Formula	Space group	System	Functional	Remark	Result
monoclinic Bi₄Sb₃Te	Pm	(101̄)-oriented surface	r2SCAN+rVV10	-	surface energy 0.4 J/m²
niobium gallium carbide MAX phase	-	-	r2SCAN, at 300 K with vibrations	-	volume at 300 K with vibrations by r2SCAN 14.57 Å³ per atom
hexagonal HfSi₂ (hafnium disilicide)	P6₄22	-	r²SCAN	-	formation energy -0.5 eV per atom
orthorhombic holmium orthoferrite	-	(100)-oriented surface	HSE06, as a correction to r2SCAN+rVV10	about 0.3 eV more on a face of like energy; 4f levels left out	ionisation energy by HSE06 6.86 eV; electron affinity by HSE06 3.22 eV
orthorhombic FeSb₃O₆	Cmc2₁	-	r2SCAN+U	-	largest atomic moment 3.73 μB; magnetisation 0.00 T; lead of parallel spins over the best other order -6 meV per magnetic atom
tetragonal ScAgIn₂	P4/mmm	-	r2SCAN, harmonic	-	lowest optical phonon at Γ (negative if imaginary) by r2SCAN 77 cm⁻¹; highest phonon at Γ without the LO shift by r2SCAN 220 cm⁻¹; lowest phonon among the waves that double the cell (negative if imaginary) by r2SCAN 42 cm⁻¹; most imaginary phonon (negative, or 0 if there is none) by r2SCAN 0 cm⁻¹; top of the phonon spectrum by r2SCAN 221 cm⁻¹; mean phonon frequency by r2SCAN 116 cm⁻¹
Sc2In4O9	P-3c1	(01-12) surface	the study of adsorption in HSE06+D4 (starting from r2SCAN's structures)	-	adsorption energy of H by HSE06+D4 -0.001 eV
Ti4ZnBi2	I4/mcm	(100) surface	r2SCAN+rVV10	-	work function 3.9 eV